First-principles data

According to a dielectric-dependent hybrid with spin–orbit coupling, KNbO3/La0.5Bi0.5Al0.25In0.75O3 on La0.5Bi0.5Al0.25In0.75O3(001) has a barrier height for holes going from the first layer to the second layer of -0.541 eV, a calculated band gap of the first layer of 2.828 eV and a calculated band gap of the second layer of 3.873 eV.
According to a dielectric-dependent hybrid with spin–orbit coupling, PbSn0.75Ti0.25O3/SrHfO3 on CaHfO3(001) has a barrier height for holes going from the first layer to the second layer of 1.121 eV, a calculated band gap of the first layer of 3.397 eV and a calculated band gap of the second layer of 6.312 eV.
According to HSE06 with spin–orbit coupling, ZnSe0.875Te0.125/Al0.4375Ga0.5625As on Al0.875Ga0.125As(110) has a barrier height for holes going from the first layer to the second layer of -0.492 eV, a calculated band gap of the first layer of 2.078 eV and a calculated band gap of the second layer of 1.891 eV.
At the HSE06 with spin–orbit coupling level, Zn0.125Mg0.875S0.875Te0.125/In0.4375Al0.5625As0.1875P0.8125, pseudomorphic on Ge(110) shows a barrier height for holes going from the first layer to the second layer of -1.015 eV, a calculated band gap of the first layer of 3.305 eV and a calculated band gap of the second layer of 2.050 eV.
At the HSE06 with spin–orbit coupling level, Ga0.75Al0.25N/GaN, pseudomorphic on Mg0.125Zn0.875O(0001) (remark: this method failed a lab check: barrier for holes) shows a barrier height for holes going from the first layer to the second layer of -0.138 eV.
According to a dielectric-dependent hybrid with spin–orbit coupling, BiAlO3/La0.5Bi0.5Al0.25Ga0.75O3 on La0.5Bi0.5Al0.25Ga0.75O3(001) has a barrier height for holes going from the first layer to the second layer of 0.243 eV, a calculated band gap of the first layer of 2.871 eV and a calculated band gap of the second layer of 3.990 eV.
At the HSE06 with spin–orbit coupling level, InSb0.25P0.75/CdSe0.375S0.625, pseudomorphic on CdS0.3125Se0.6875(110) shows a barrier height for holes going from the first layer to the second layer of 1.089 eV, a calculated band gap of the first layer of 0.701 eV and a calculated band gap of the second layer of 1.667 eV.
According to a dielectric-dependent hybrid with spin–orbit coupling, SrHf0.25Zr0.75O3/BaZrO3, pseudomorphic on SrHf0.25Zr0.75O3(001) has a barrier height for holes going from the first layer to the second layer of -0.127 eV, a calculated band gap of the first layer of 6.032 eV and a calculated band gap of the second layer of 5.287 eV.
According to HSE06 with spin–orbit coupling, ZnTe0.6875Se0.3125/Al0.25In0.75As, pseudomorphic on ZnTe0.6875Se0.3125(110) has a barrier height for holes going from the first layer to the second layer of -0.165 eV, a calculated band gap of the first layer of 1.864 eV and a calculated band gap of the second layer of 0.870 eV.
According to HSE06 with spin–orbit coupling, InP0.5625Sb0.4375/Cd0.125Mg0.875Se0.5625Te0.4375 on InAs(110) has a barrier height for holes going from the first layer to the second layer of 1.278 eV, a calculated band gap of the first layer of 0.540 eV and a calculated band gap of the second layer of 2.660 eV.
According to HSE06 with spin–orbit coupling, Ga0.8125Al0.1875N/Ga0.5625Al0.4375N, pseudomorphic on GaN(0001) (remark: this method failed a lab check: barrier for holes) has a barrier height for holes going from the first layer to the second layer of 0.144 eV.
At the a dielectric-dependent hybrid with spin–orbit coupling level, β-Al0.75Ga1.25O3/β-Al0.5In0.25Ga1.25O3 on β-Al0.75Ga1.25O3(001) (remark: this method failed a lab check: barrier for holes) shows a barrier height for holes going from the first layer to the second layer of -0.161 eV.
According to a dielectric-dependent hybrid with spin–orbit coupling, Ba0.5Sr0.5Sn0.25Ti0.75O3/Pb0.5Ca0.5SnO3, pseudomorphic on Ba0.5Sr0.5Sn0.25Ti0.75O3(001) has a barrier height for holes going from the first layer to the second layer of -0.763 eV, a calculated band gap of the first layer of 3.589 eV and a calculated band gap of the second layer of 3.393 eV.
At the a dielectric-dependent hybrid with spin–orbit coupling level, β-Ga1.25Al0.75O3/β-Ga1.75Al0.25O3, pseudomorphic on β-Ga2O3(001) (remark: this method failed a lab check: barrier for holes) shows a barrier height for holes going from the first layer to the second layer of -0.045 eV.
At the HSE06 with spin–orbit coupling level, AlN/Ga0.8125Al0.1875N, pseudomorphic on GaN(0001) (remark: this method failed a lab check: barrier for holes) shows a barrier height for holes going from the first layer to the second layer of -0.360 eV.
According to HSE06 with spin–orbit coupling, Ga0.875Al0.125As/Ge, pseudomorphic on GaAs(110) has a barrier height for holes going from the first layer to the second layer of -0.674 eV, a calculated band gap of the first layer of 1.441 eV and a calculated band gap of the second layer of 0.711 eV.